{"formula": "bare m-HfO2(-111) surface", "case": "surface Hf atom (bonded to 6 O, and to O of the adsorbate; 1.4 Å below the adsorbate-free surface's top heavy atom; one of 2 alike) beside reacted EtCOOH (split into C3H5O2 (on Hf) and H (on O)), coverage 0.76 per nm²", "xc": "r²SCAN ΔSCF on r²SCAN+rVV10 geometries", "remark": "its lab check passed, but had no case like this; its calibration, in a metal, may not carry over; other products may be lower; less sure for a transition metal in a compound", "Hf 4f7/2 binding energy (referenced to the vacuum level of the adsorbate-free surface, calibrated to one measured line) [eV]": 21.56}